DFT results

## p(2×1)-O/Mo(110) (0.5 ML, threefold hollow), S atom (bonded to H and C, and to Mo of the surface) of intact adsorbed PhSH, adsorption density 0.89 nm⁻²
r²SCAN on r²SCAN+rVV10 geometries results
Bader effective charge of sulfur in the ground state: 0.00 e
QTAIM charge of S in the presence of the core hole, including the hole's charge: -0.14 e
Bader electrons gained by the adsorbate upon core-hole creation (overestimates the charge transfer): 0.56

## 2H-molybdenum(IV) sulfide, F incorporated on the S sublattice (F_S), 2H polytype, at the measured lattice, charge +1, atom: S with 3 Mo at 2.38 to 2.41 Å, 4.2 Å from the defect
DFT (r2SCAN) results
ground-state partial charge on sulfur from Bader analysis: -0.60 e
change in S Bader charge relative to the perfect crystal: 0.03 e

## tungstenite (tungsten(IV) sulfide) [P6₃/mmc], vacancy-N pair (V_S–N_S), 2H polytype, at the measured lattice, charge +1, atom: S with 3 W at 2.37 to 2.42 Å, 3.3 Å from the defect
DFT (r2SCAN) results
ground-state partial charge on sulfur from Bader analysis: -0.66 e
change in S Bader charge relative to the perfect crystal: 0.03 e

## copper [Fm3̄m], S–vacancy complex, S at a site neighboring 12 Cu
DFT (r2SCAN) results
q_Bader(S): -0.73 e
S Bader volume: 15.4 Å³

## am-Al₂O₃ with a surface OH concentration of 7.2 per nm², S atom (bonded to O of the surface; accepting 2 H bonds from O) of adsorbed atomic S, adsorption density 0.90 nm⁻²
r²SCAN on r²SCAN+rVV10 geometries results
remark: one small patch, and a learned potential made the glass; the surface is metastable, as it has a lower form; at best metastable, as a reacted form is lower; less sure, as electrons probably drifted into a level that the hole pulls down
QTAIM charge of S in the presence of the core hole, including the hole's charge: 0.22 e
Bader electrons gained by the adsorbate upon core-hole creation (overestimates the charge transfer): 0.59

## clean NiSi(010) (Pnma setting, b the shortest axis), S atom (in SH; bonded to H, and to Si of the surface) of reacted H2S (split into SH (on Si) and H (on Si)), adsorption density 0.89 nm⁻²
r²SCAN on r²SCAN+rVV10 geometries results
remark: the thin slab distorts; the surface is metastable, as it has a lower form; other products may be lower
Bader effective charge of sulfur in the ground state: -0.61 e
QTAIM charge of S in the presence of the core hole, including the hole's charge: -0.43 e
Bader electrons gained by the adsorbate upon core-hole creation (overestimates the charge transfer): 0.44

## TiN [Fm-3m], S migration by the interstitial mechanism, at rest S takes a site of N and pushes that atom out, at the highest saddle for diffusion in three dimensions, S next to 2 N and 2 Ti
DFT (r2SCAN) results
q_Bader(S): -0.06 e
S Bader volume: 11.0 Å³

## gallium(III) antimonide [F4̄3m], S substituting for Sb at the (110) antiphase boundary, charge state +1
r²SCAN (VASP) results
QTAIM charge of S in the site adjacent to the fault plane: -0.8 e
d_min(S–Ga) at the site closest to the fault plane: 2.550 Å
distance of the S atom from its nominal position when occupying the site nearest the fault plane: 0.08 Å
Q_Bader(S), far from the fault: -0.9 e
smallest sulfur–gallium separation well away from the fault: 2.534 Å
distance of the S atom from its ideal site in the bulk-like region far from the fault: 0.01 Å

## hydroxylated hexagonal La2O3(0001), with 10.0 OH per nm², S atom (in C2H5S; bonded to C, and to La of the surface; accepting 4 H bonds from O) of reacted EtSH (split into C2H5S (on La) and H (on O)), coverage 0.83 per nm²
r²SCAN on r²SCAN+rVV10 geometries results
remark: one of several forms of this termination; the surface is metastable, as it has a lower form; other products may be lower
Bader effective charge of sulfur in the ground state: -0.67 e

## bare (0001)-oriented β-Si₃N₄ surface, S atom (bonded to H and C, and to Si of the surface) of intact adsorbed EtSH, adsorption density 0.67 nm⁻²
r²SCAN on r²SCAN+rVV10 geometries results
remark: the surface is metastable, as it has a lower form; at best metastable, as a reacted form is lower
Bader effective charge of sulfur in the ground state: -0.09 e
QTAIM charge of S in the presence of the core hole, including the hole's charge: -0.13 e
Bader electrons gained by the adsorbate upon core-hole creation (overestimates the charge transfer): 0.29

## Co(0001) (clean surface), S atom (in C4H4S; bonded to C, and to 2 Co of the surface) of reacted thiophene (rearranged), adsorption density 1.19 nm⁻²
r²SCAN on r²SCAN+rVV10 geometries results
remark: other products may be lower
Bader effective charge of sulfur in the ground state: -0.21 e
QTAIM charge of S in the presence of the core hole, including the hole's charge: -0.28 e
Bader electrons gained by the adsorbate upon core-hole creation (overestimates the charge transfer): 0.89

## gaseous sulfur tetrafluoride (SF4), S atom (bonded to 4 F), isolated, in vacuum
r²SCAN on r²SCAN+rVV10 geometries results
Bader effective charge of sulfur in the ground state: 2.63 e
QTAIM charge of S in the presence of the core hole, including the hole's charge: 2.30 e

## Rh(111) (clean surface), S atom (in OS; bonded to O, and to 3 Rh of the surface) of reacted SOCl2 (split into OS (on Rh) and 2 × Cl (on Rh)), adsorption density 1.01 nm⁻²
r²SCAN on r²SCAN+rVV10 geometries results
remark: other products may be lower
Bader effective charge of sulfur in the ground state: 0.95 e
QTAIM charge of S in the presence of the core hole, including the hole's charge: 0.58 e
Bader electrons gained by the adsorbate upon core-hole creation (overestimates the charge transfer): 1.12

## monoclinic hafnium dioxide [P2₁/c], vacancy-S pair (V_O–S_O), charge +2, on the O site with 3 Hf at 2.04 to 2.14 Å, atom: S with 4 Hf at 2.43 to 2.71 Å and 6 O at 2.64 to 3.13 Å, part of the defect
DFT (r2SCAN) results
ground-state partial charge on sulfur from Bader analysis: -1.17 e

## (101)-oriented α-cristobalite SiO₂ with a single-silanol surface concentration of 4.9 × 10¹⁴ cm⁻², S atom (in C2H7HfO2S; bonded to H and Hf; accepting an H bond from O) of the adsorbed product of the step O-Hf(OMe)3* + H2S → O-Hf(OMe)2(SH)* + MeOH (earlier: Hf(OMe)4 monomer binds at O-H and loses OMe as MeOH), adsorption density 0.61 nm⁻²
r²SCAN on r²SCAN+rVV10 geometries results
remark: the product may have lower forms
Bader effective charge of sulfur in the ground state: -0.59 e
QTAIM charge of S in the presence of the core hole, including the hole's charge: -0.30 e
Bader electrons gained by the adsorbate upon core-hole creation (overestimates the charge transfer): 0.14

## SH- and H-passivated Ge(100)-2×1 (one of each per dimer, SH lining one side of the row and H the other), surface S atom (bonded to H and Ge; 0.1 Å below the surface's top heavy atom; one of 4 alike)
r²SCAN on r²SCAN+rVV10 geometries results
Bader effective charge of sulfur in the ground state: -0.35 e
QTAIM charge of S in the presence of the core hole, including the hole's charge: -0.25 e
range (max − min) of S 2p3/2 shifts over like atoms in the initial-state approximation: 0.38 eV